1. ZrPo [#194], (10-10) face, 6.5 Å film: BLYP work function 3.19 eV
2. CdZn₄Se₂Te₃ [#8], (010) face, 8.5 Å film: GGA-PBEsol ionization energy 5.40 eV
3. Co₃Pt₅ [#123], (110) face, 5.7 Å film: GGA-PBEsol magnetic moment 1.00 μB per atom
4. Fe₂Co₂Pd [#139]: GGA-PBEsol lattice constant a 2.783 Å, lattice constant c 15.13 Å, density 9.522 g/cm³, mean distance to the nearest neighbour 2.421 Å, shortest distance between two atoms 2.371 Å
5. Ru₃RhPt₂ [#156], (11-20) face, 4.1 Å film: r²SCAN mean distance to the nearest neighbour 2.479 Å, distance between the film's outermost nuclei 2.722 Å, shortest distance between two atoms 2.362 Å
6. TiVGe [I4/mmm], (001) surface, 6.9 Å film: GGA-PBEsol density of states within about 0.2 eV of the Fermi level 0.834 states/eV per atom
7. NbCo₂Ga [#225], (110) face, 4.2 Å film: r²SCAN (remark: doubtful) surface energy 2.36 J/m²
8. CaLa₂CSn [#65]: r²SCAN volume 27.4 Å³ per atom
9. GaBAl₃N₅ [#8]: r²SCAN mean distance from Ga to its 4 nearest neighbours 1.931 Å, mean distance from B to its 4 nearest neighbours 1.680 Å
10. NiAg₇Au₄In₄ [#215]: r²SCAN volume 18.0 Å³ per atom
11. CoAg₂Cu₂ [#139]: GAM magnetic moment 0.35 μB per atom
12. NbRh [Pmma], In substituting for Rh (site 1 of 2), 1 in 12: HSE substitution energy 1.40 eV